Calculated properties

Formula & System & Functional & Shortest P-Si distance [Å] & Shortest P-Ti distance [Å] & Bader charge of the P solute [e] & Expansion normal to the boundary, relative to the clean one [Å] \\
\hline
P substituting for Ti at the (101) twin boundary in C54 TiSi2 & 1.24 solute atoms per nm², with a the shortest axis and c the longest & r2SCAN & 2.22 & 2.69 & -1.37 & 0.03 \\